Computed values

bare GaAs(110) slab, etch step *GaBr + Br2(g) → *GaBr-Br + Br (on 1 As), where Br is shared with Ga (Br2 splitting its Br-Br bond; once the site has reacted with 1 Br2), cell area 1.35 nm² by r²SCAN+rVV10 (remark: charges from the smooth valence density) -> total Bader charge of the atoms that came from the gas (with the products adsorbed) -0.86 e
bare amorphous InGaZnO4, etch step *GaF + HF(g) → *GaF-F + H (on 1 O), where F is shared with In (HF splitting its H-F bond; once the site has reacted with 1 HF), at a site with one Ga that starts bonded to O at 1.87, O at 1.89, O at 1.90, O at 1.94 and F at 2.20 Å, 1.16 nm² cell by r²SCAN+rVV10 (remark: one patch of a glass that a learned potential made; the reference surface relaxed to a lower form; the saddle covers only a later part of the step; charges from the smooth valence density) -> total Bader charge of the atoms that came from the gas (at the transition state) -0.09 e
diamond(100)-(2×1), with one H on each dimer atom, etch step (*C)2(*CH)CH + H2O(g) → (*C)(*CH)CH(OH) + *CH (H2O breaking the C-C back bond), 1.01 nm² cell by r²SCAN+rVV10 (remark: charges from the smooth valence density) -> total Bader charge of the atoms that came from the gas (at the transition state) -0.49 e, total Bader charge of the atoms that came from the gas (with the products adsorbed) -0.56 e
bare bixbyite In2O3(111), etch step *InF2 + HF(g) → *InF2-F + H (on 1 O), where F is shared with In and In (HF splitting its H-F bond; once the site has reacted with 2 HF), 1.78 nm² cell by r²SCAN+rVV10 (remark: charges from the smooth valence density) -> total Bader charge of the atoms that came from the gas (with the products adsorbed) -0.13 e
bare AlN(10-10), etch step SOCl2(g) → Cl (on 1 Al) + SOCl (on 1 Al and 1 N), with the surface's Al-N formed, and Al-N parted (SOCl2 breaking its S-Cl bond), 0.93 nm² cell by r²SCAN+rVV10 (remark: a lower product lies off this path; crowded by its periodic images; charges from the smooth valence density) -> total Bader charge of the atoms that came from the gas (with the products adsorbed) -0.61 e
hydroxylated α-cristobalite SiO$_2$(101) (4.9 OH/nm², single silanols), etch step (*O)3SnF + HF(g) → (*O)2SnF2···*OH (HF adding across the Sn-O back bond; Sn in place of the reacting Si atom), cell area 1.63 nm² by r²SCAN+rVV10 (remark: the product has a lower form; charges from the smooth valence density) -> total Bader charge of the atoms that came from the gas (with the products adsorbed) 0.00 e
(10-10) face of beta-Si$_3$N$_4$ carrying 4.5 NH$_2$ and 4.5 NH groups per square nanometer, etch step (*N)2SiF2 + HCl(g) → (*N)SiClF2 + *NH (HCl breaking the Si-N back bond; once the site has reacted with 1 HF), cell area 1.32 nm² by r²SCAN+rVV10 (remark: the saddle covers only a later part of the step; charges from the smooth valence density) -> total Bader charge of the atoms that came from the gas (at the transition state) -0.26 e